## BaCuO2 (space group P3121), (10-10) surface, 6.5 Å film
GGA-PBEsol results
conduction band minimum below the vacuum level: 2.4 eV

## Co7Ni (space group Fm-3m)
MEAM (force field) results
incompressibility: 210 GPa

## SnPt2S2Se4 (space group Cm), neutral Se vacancy (site 2 of 4), 36-atom cell, from the pure elements
MACE-MPA-0+D3(BJ) (machine-learned potential) results
formation enthalpy: 1.8 eV

## Zr$_2$NiCu intermetallic (space group P2$_1$/m)
GGA-PBEsol results
remark: without LO-TO splitting
maximum zone-center phonon frequency (no LO-TO splitting): 220 1/cm

## Fr2KAlCl6 (space group Fm-3m, No. 225), (110) slab, 11.2 Å thick layer
GAM results
remark: doubtful: it includes the strain energy of another functional's geometry
γ$_{surf}$: 0.2 J/m²

## Sc$_5$PSe$_4$ (space group I4/m)
r2SCAN+SOC results
average DOS within approximately ±0.4 eV of the Fermi level: 0.468 states/eV per atom

## Ta$_3$W$_2$C$_5$ (tantalum tungsten carbide) (space group Immm), (010) facet, 8.8-Å-thick slab
rMS-RPBEl results
theoretical E$_{gap}$: 0.0 eV

## Mo2CrWMn2Al2 (space group P-4m2)
GGA-PBEsol results
density: 9.123 g/cm3
mean NN distance: 2.580 Å
mean interatomic distance between chromium and its 8 nearest neighbouring atoms: 2.564 Å
mean interatomic distance between tungsten and its 8 nearest neighbouring atoms: 2.627 Å

## HfGeO$_4$ (hafnium germanate) (space group C2/c), $\mathrm{Ag_{Hf}}$, 1 of 4 replaced
HSE results
ΔE$_{sub}$: 15.5 eV

## Mg$_3$NbFe$_8$ intermetallic (space group Cm), $\mathrm{Pt_{Fe}}$ (site 3 of 4), 1 of 24 replaced
r²SCAN results
cell parameter a: 8.604 Å
b-axis lattice constant: 4.922 Å
lattice parameter c: 8.510 Å
average of the 6 shortest interatomic distances from the doping site: 2.550 Å
relative change in volume per atom: 1.269 %

## La$_2$PdGa$_{10}$ intermetallic (space group I4/mmm), (101) facet, 8.6-Å-thick slab
GGA-PBEsol results
γ$_{surf}$: 1.0 J/m²

## TaAs (tantalum monoarsenide) (space group I4$_1$md), vanadium atom occupying a tantalum lattice site, 1 of 18 replaced
r2SCAN0 results
remark: doubtful
theoretical maximum gap around the Fermi energy: 0.469 eV
theoretical HOMO-LUMO gap: 0.469 eV

## BaGeAs(11-20) (space group P-6m2), 9.2-Å-thick slab
r²SCAN results
mean NN distance: 2.795 Å
vertical distance between the film's topmost and bottommost nuclei: 6.830 Å
minimum interatomic distance: 2.473 Å

## AgP$_2$F$_{12}$, 2D form
r2SCAN+SOC results
remark: doubtful: the average over energy may be far from the value at the Fermi level itself, and can even change the other way
average DOS within approximately ±0.4 eV of the Fermi level: 0.193 states/eV per atom

## Nb4MoSSe9 (space group R3m)
rVV10 results
cell parameter a: 3.467 Å
lattice parameter c: 95.87 Å

## Sr2In2O5 (space group C2/m), (100) surface, 9.6 Å film
GGA-PBEsol results
E$_{vac}$ − E$_{VBM}$: 4.1 eV

## HfTaNb$_2$C$_4$ (hafnium tantalum niobium carbide) (space group R3m)
HSE results
average DOS within approximately ±0.2 eV of the Fermi level: 0.248 states/eV per atom

## BiInSb$_2$Te$_6$ (space group Pm)
HSE06+D3(BJ) results
theoretical E$_{gap}$: 0.3 eV

## Zr$_2$CuP (zirconium copper phosphide) (space group Amm2), $\mathrm{Mn_{Cu}}$, 1 of 7 replaced
r²SCAN results
ΔE$_{sub}$: 0.7 eV

## Ti2RuPt5 (space group Pbam), neutral Pt vacancy (site 3 of 3), 32-atom cell, from the pure elements
r²SCAN results
formation enthalpy: 2.4 eV

## Ba2IrO4 (space group I4/mmm), Sn substituting for Ir, 1 in 5
HSEsol results
average DOS within approximately ±0.4 eV of the Fermi level: 0.179 states/eV per atom

## Hf$_3$Ti$_3$Mo$_2$N$_8$ (hafnium titanium molybdenum nitride) (space group P2/m)
GGA-PBEsol results
theoretical E$_{gap}$: 0.0 eV

## Mg$_2$Rh$_2$Al intermetallic (space group P4/mbm), $\mathrm{Cd_{Mg}}$, 1 of 12 replaced
HSE results
average DOS within approximately ±0.4 eV of the Fermi level: 0.204 states/eV per atom

## α′-CoFe, $\mathrm{Si_{Co}}$, 1 of 16 replaced
r²SCAN results
average DOS within approximately ±0.4 eV of the Fermi level: 0.499 states/eV per atom
spin polarization ratio near the Fermi energy: -47.55 %
net spin magnetization integrated over the cell: 74.7 μ_B
highest spin moment of any atom: 3.080 μ_B